DFT results

Within vdW-DF-cx, Zr<sub>8</sub>W intermetallic (I4/mmm, No. 139) is found to have a DOS near E<sub>F</sub> (about ±0.2 eV) of 1.607 states/eV per atom.
Within SCAN, B11 AuTi (P4/nmm, No. 129) is found to have a DOS near E<sub>F</sub> (about ±0.2 eV) of 0.506 states/eV per atom and an average Fermi velocity of 4.169 10⁵ m/s.
MnGaAl<sub>2</sub> intermetallic (I4/mmm, No. 139) was studied in HSE12s, where its DOS near E<sub>F</sub> (about ±0.2 eV) equals 0.361 states/eV per atom, its electron spin polarization in an energy window around E<sub>F</sub> equals -15.32 % and its maximum atom-resolved spin moment equals 4.381 μB.
Within r²SCAN, silver silicide (Ag<sub>4</sub>Si<sub>3</sub>) (I4mm, No. 107) is found to have a DOS near E<sub>F</sub> (about ±0.2 eV) of 0.334 states/eV per atom.